DFT-HSE06 gives ScCuSSe (P3m1, No. 156) (remark: doubtful: it includes the strain energy of another functional's geometry) a formation energy of -1.4 eV per atom.